1. Fe5NaF12 (Cmmm, orthorhombic): r2SCAN magnetic moment 0.25 μB/atom
2. Al6P2As3Sb (Cm, monoclinic): PET-MAD-S 1.6 (machine-learned potential) volume per atom 23.1 Å^3/atom
3. dicesium tin hexaiodide double perovskite, +0.75% biaxial strain in the (001) plane: HSEsol computed minimum direct band gap 0.626 eV
4. Bi2Sb2Se3Te3 (R3m, rhombohedral): LDA volume per atom 29.3 Å^3/atom